First-principles data

* Na₂Cd₃Se₃S in R3m, rhombohedral: PBEsol D_calc 4.482 g/cm³, mean nearest-neighbour (NN) spacing 2.632 angstrom, unit-cell parameter a 8.733 angstrom, lattice parameter c 10.97 angstrom, average nearest-neighbor distance around S (CN = 5) 2.610 angstrom, average nearest-neighbor distance around Se (CN = 5) 2.721 angstrom